Computed values

When one N atom captured by the W monovacancy in tungsten monocarbide (P-6m2) (N surrounded by 5 W and 1 C, with matrix C pushed off the regular sites) is calculated with r2SCAN (remark: not checked against measurements), the binding energy E_b between the vacancy and the N interstitial (zero-point vibrations omitted, positive if binding is favourable) is 4.43 eV and the vacancy trapping energy of interstitial nitrogen with zero-point correction (positive when trapping is favorable) is 4.50 eV.
When one N atom captured by the Al monovacancy in trinickel aluminide (Pm-3m) (N neighboring 5 Ni, after a single Ni hop from its own site to one normally held by Al) is calculated with r2SCAN+rVV10 on rescaled r2SCAN geometries (remark: not checked against measurements; run without spin, though r2SCAN would give the crystal moments), the binding energy E_b between the vacancy and the N interstitial (zero-point vibrations omitted, positive if binding is favourable) is 0.42 eV and the N–vacancy binding energy (relative to interstitial N, positive for attraction, with r2SCAN ZPE correction) is 0.43 eV.
When one N atom captured by the Al monovacancy in Ta2AlC (P6_3/mmc) (N coordination: 3 Al + 2 Ta) is calculated with r2SCAN (remark: not checked against measurements; a site further from the vacancy may bind it more), the binding energy E_b between the vacancy and the N interstitial (zero-point vibrations omitted, positive if binding is favourable) is -0.14 eV and the vacancy trapping energy of interstitial nitrogen with zero-point correction (positive when trapping is favorable) is -0.14 eV.
When one N atom captured by the W monovacancy in tungsten hemicarbide (P-31m) (N coordination: 5 W + 2 C) is calculated with RPBE on rescaled r2SCAN geometries (remark: not checked against measurements; the lowest interstitial has a host atom off its site, which may take a high barrier to reach; in the undisturbed crystal it would dissolve less, bind to vacancies more strongly and perhaps move faster), the binding energy E_b between the vacancy and the N interstitial (zero-point vibrations omitted, positive if binding is favourable) is 0.98 eV and the N–vacancy binding energy (relative to interstitial N, positive for attraction, with r2SCAN ZPE correction) is 0.97 eV.
We ran r2SCAN+rVV10 on rescaled r2SCAN geometries on one nitrogen atom captured by a single vacancy in rhenium (P6_3/mmc) (N adjacent to 5 Re) (remark: not checked against measurements) and found that its binding energy E_b between the vacancy and the N interstitial (zero-point vibrations omitted, positive if binding is favourable) is 0.99 eV and its N–vacancy binding energy (relative to interstitial N, positive for attraction, with r2SCAN ZPE correction) is 0.99 eV.